DFT results

Calculations on Pt_{i} in Zn4SeS3 in P-43m (atomically ordered alloy) with DFT-HSE06 (remark: a lower state may be missing; this method missed its lab check) yield a highest stable charge state of 2 e and a lowest stable charge state q of 0.00 e.

With DD-RSH-CAM, we obtain for Ta_{Al} in InAl3P4 in P-43m (atomically ordered alloy) a highest stable charge state of 2 e.

With r2SCAN+rVV10 with HSE06 band edges, we obtain for Mo_{i} in BiSbTe3 in P2/m (atomically ordered alloy) (remark: a lower state may be missing; a further charge may be stable; this method missed its lab check) a highest stable charge state of 3 e and a lowest stable charge state q of 0.00 e.

Calculations on interstitial Mo in luzonite Ga3AlAs4 in P-43m (an ordered alloy) with r2SCAN with HSE06 band edges (remark: a lower state may be missing) yield a highest stable charge state of 2 e and a lowest stable charge state q of 0.00 e.

Calculations on Nb_{In} in InAlP2 in P-4m2 with r2SCAN with HSE06 band edges (remark: a charge may not be stable) yield a highest stable charge state of 2 e and a lowest stable charge state q of -1 e.

Calculations on Y_{Zn} in cubic ZnS with DFT-HSE06 (remark: this method missed its lab check) yield a highest stable charge state of 1 e and a lowest stable charge state q of 0.00 e.

Calculations on Gd_{Mg} in MgZnSe2 in P-4m2 (atomically ordered alloy) with DFT-HSE06 (remark: this method missed its lab check) yield a highest stable charge state of 1 e and a lowest stable charge state q of 0.00 e.

Calculations on Y_{Al} in rhombohedral perovskite LaAlO3 with r2SCAN with HSE06 band edges yield a highest stable charge state of 1 e and a lowest stable charge state q of 0.00 e.

Calculations on Pt_{i} in ZrSiO4 in I4_1/amd with DFT-HSE06 (remark: a further charge may be stable; a lower state may be missing; this method missed its lab check) yield a highest stable charge state of 4 e.

Calculations on Mn_{In} in In3AlAs4 in P-43m (atomically ordered alloy) with DFT-HSE06 (remark: this method missed its lab check) yield a highest stable charge state of 0.00 e and a lowest stable charge state q of -1 e.

Calculations on La_{Ti} in tetragonal BaTiO3 with DD-RSH-CAM (remark: the perfect host is probably unstable at 0 K; this method missed its lab check) yield a highest stable charge state of 1 e.

With DD-RSH-CAM, we obtain for C_{P} in GaAl3P4 in P-43m (atomically ordered alloy) (remark: this method missed its lab check) a highest stable charge state of 0.00 e and a lowest stable charge state q of -1 e.

Calculations on Cd on C's site in Si2CN4 in Aea2 with DD-RSH-CAM (remark: a further charge may be stable; the carriers may be the host's own; a charge may not be stable) yield a highest stable charge state of 4 e.

Calculations on Pb_{Y} in Y3Al5O12 garnet with DD-RSH-CAM (remark: a further charge may be stable; this method missed its lab check) yield a highest stable charge state of 1 e and a lowest stable charge state q of -1 e.

With r2SCAN+rVV10 with HSE06 band edges, we obtain for Sn_{As} in Al4Sb3As in P-43m (atomically ordered alloy) (remark: this method missed its lab check) a highest stable charge state of 0.00 e and a lowest stable charge state q of -1 e.

With DD-RSH-CAM, we obtain for Sr_{Hf} in HfZrO4 in P2_1 (atomically ordered alloy) (remark: a further charge may be stable) a highest stable charge state of 0.00 e and a lowest stable charge state q of -2 e.

Calculations on Ag_{i} in rhombohedral Sb2Te3 in R-3m with DFT-HSE06 (remark: a lower state may be missing; this method missed its lab check) yield a highest stable charge state of 1 e and a lowest stable charge state q of 0.00 e.

With DFT-HSE06, we obtain for O_{i} in YAl3N4 in Cm (atomically ordered alloy) (remark: a lower state may be missing; this method missed its lab check) a highest stable charge state of 2 e.

With DFT-HSE06, we obtain for Pt on Ga's site in GaAlSb2 in P-4m2 (an ordered alloy) (remark: a lower state may be missing; a charge may not be stable) a highest stable charge state of 1 e.

Calculations on Cr_{i} in ζ-Nb2O5 with DFT-HSE06 (remark: a lower state may be missing; a further charge may be stable; this method missed its lab check) yield a highest stable charge state of 6 e and a lowest stable charge state q of 0.00 e.

Calculations on Ba_{Ti} in cubic SrTiO3 with DD-RSH-CAM (remark: a further charge may be stable) yield a highest stable charge state of 0.00 e and a lowest stable charge state q of -2 e.

With DD-RSH-CAM, we obtain for Bi_{Hf} in 1T-HfS2 in P-3m1 (remark: a further charge may be stable; this method missed its lab check) a highest stable charge state of 0.00 e and a lowest stable charge state q of -1 e.

Calculations on Ir_{B} in zincblende BP with DD-RSH-CAM yield a highest stable charge state of 2 e.

With DD-RSH-CAM, we obtain for Pt_{i} in zincblende ZnSe (remark: a lower state may be missing; a further charge may be stable; this method missed its lab check) a highest stable charge state of 2 e and a lowest stable charge state q of 0.00 e.

Calculations on O_{i} in Al2SbAs in P-4m2 (atomically ordered alloy) with DD-RSH-CAM (remark: a lower state may be missing; a charge may not be stable; this method missed its lab check) yield a highest stable charge state of 1 e.

With DD-RSH-CAM, we obtain for N_{Se} in MgZn7Se8 in F-43m (site 16e of an ordered alloy, neighbours 3×Zn and 1×Mg, ⟨d⟩ = 2.47 Å) (remark: a charge may not be stable; a lower state may be missing; a further charge may be stable; this method missed its lab check) a highest stable charge state of 2 e.

Calculations on As_{O} in rhombohedral YOF with r2SCAN with HSE06 band edges (remark: the carriers may be the host's own; a charge may not be stable; this method missed its lab check) yield a highest stable charge state of 7 e.

Calculations on Si_{Bi} in alpha-Bi2Te3 with DFT-HSE06 (remark: this method missed its lab check) yield a highest stable charge state of 1 e and a lowest stable charge state q of -1 e.

With DD-RSH-CAM, we obtain for Pd_{Ga} in GaAl7N8 in Cm (atomically ordered alloy) a highest stable charge state of 2 e and a lowest stable charge state q of -3 e.

Calculations on interstitial Ru in Mg3CdTe4 in P-43m (an ordered alloy) with r2SCAN+rVV10 with HSE06 band edges (remark: a lower state may be missing; a further charge may be stable) yield a highest stable charge state of 2 e and a lowest stable charge state q of -1 e.

With r2SCAN with HSE06 band edges, we obtain for Y_{Hf} in tetragonal HfO2 (remark: this method missed its lab check) a highest stable charge state of 1 e and a lowest stable charge state q of -1 e.

Calculations on Rh on Mg's site in MgZnO2 in Pmc21 (an ordered alloy) with DFT-HSE06 yield a highest stable charge state of 3 e and a lowest stable charge state q of 0.00 e.